compound  space group  method  diffusion Monte Carlo cohesive energy [eV atom⁻¹]
Ca$_{2}$(O$_{2}$)F$_{2}$  Cmce  diffusion Monte Carlo on cohesion (with LDA's fixed nodes)  4.88
thortveitite-type Sc$_{2}$Si$_{2}$O$_{7}$  -  diffusion Monte Carlo on cohesion (with LDA's fixed nodes)  6.82
BaCaMgAs$_{2}$  Cmc2$_{1}$  diffusion Monte Carlo on cohesion (with LDA's fixed nodes)  3.48
orthorhombic Ba$_{2}$SiO$_{4}$  Pnma  diffusion Monte Carlo on cohesion (with LDA's fixed nodes)  6.16
SrAl2O4  P21  diffusion Monte Carlo on cohesion (with LDA's fixed nodes)  6.26
ZnSc2O4  Fd-3m  diffusion Monte Carlo on cohesion (with LDA's fixed nodes)  5.98
NaSrP  P$\bar{6}$2m  diffusion Monte Carlo on cohesion (with LDA's fixed nodes)  3.01
Ba$_{9}$Y$_{2}$Si$_{6}$O$_{24}$  R$\bar{3}$  diffusion Monte Carlo on cohesion (with LDA's fixed nodes)  6.33
Sr3OTe2  Pnma  diffusion Monte Carlo on cohesion (with LDA's fixed nodes)  4.43
Rb$_{2}$Li$_{2}$SiO$_{4}$  P$\bar{1}$  diffusion Monte Carlo on cohesion (with LDA's fixed nodes)  4.76
K$_{2}$B$_{4}$O$_{7}$  P$\bar{1}$  diffusion Monte Carlo on cohesion (with LDA's fixed nodes)  6.07
Na$_{3}$SbTe$_{3}$  P2$_{1}$3  diffusion Monte Carlo on cohesion (with LDA's fixed nodes)  2.66
SrMg$_{2}$Sb$_{2}$  P$\bar{3}$m1  diffusion Monte Carlo on cohesion (with LDA's fixed nodes)  2.92
Cs$_{2}$Te$_{2}$  Pbam  diffusion Monte Carlo on cohesion (with LDA's fixed nodes)  2.76
SrZnAsF  P4/nmm  diffusion Monte Carlo on cohesion (with LDA's fixed nodes)  3.71
ordered BeTe$_{0.5}$Se$_{0.5}$  P$\bar{4}$m2  diffusion Monte Carlo on cohesion (with LDA's fixed nodes)  3.64
gamma-BaAlF$_{5}$  -  diffusion Monte Carlo on cohesion (with LDA's fixed nodes)  5.55
Al$_{2}$SiSe  I$\bar{4}$2d  diffusion Monte Carlo on cohesion (with LDA's fixed nodes)  3.96
MgBe2Se3  Cmc21  diffusion Monte Carlo on cohesion (with LDA's fixed nodes)  3.82
cubic RbCaF$_{3}$  -  diffusion Monte Carlo on cohesion (with LDA's fixed nodes)  4.78
NaZnAs  P4/nmm  diffusion Monte Carlo on cohesion (with LDA's fixed nodes)  2.25
Al$_{5}$As$_{3}$Se$_{3}$  Pmm2  diffusion Monte Carlo on cohesion (with LDA's fixed nodes)  3.94
Na$_{4}$B$_{2}$O$_{5}$  C2/c  diffusion Monte Carlo on cohesion (with LDA's fixed nodes)  5.07
NaLi$_{2}$BP$_{2}$O$_{8}$  P$\bar{1}$  diffusion Monte Carlo on cohesion (with LDA's fixed nodes)  5.34